Computed values

| Compound | Symmetry | Case | Theory | Result |
|---|---|---|---|---|
| RbTaF<sub>6</sub> | Fm-3m | - | vdW-DF-C09 | lowest optical phonon at the zone centre (negative if imaginary) -62.95 cm⁻¹ |
| TiGeO<sub>4</sub> | I-4m2 | (001) biaxial strain, ε = -1% | PET-OMAD-S (machine-learned potential) | volume 11.0 Å³/atom |